monoclinic CeHf7O16 (C2)
functional: r2SCAN meta-GGA
magnetic moment: 0.00 Bohr magnetons per atom

hexagonal Ca2IrO4 (P-62m)
functional: r2SCAN meta-GGA
remark: the magnetic order is undecided
magnetic moment: 0.05 Bohr magnetons per atom